hydroxylated (0001) surface of α-quartz SiO<sub>2</sub> with 9.7 geminal silanol groups nm⁻², etch step (*O)SiF3 + HF(g) + HF(g) → *OH + HF(g) + SiF4(g) (HF breaking the last Si-O back bond, with a second HF as the proton's relay; once the site has reacted with 1 HF), 1.44 nm² slab cell by r²SCAN+rVV10 (remark: not checked against measurements) => pre-reaction coadsorption energy of both molecules, negative when bound -1.18 eV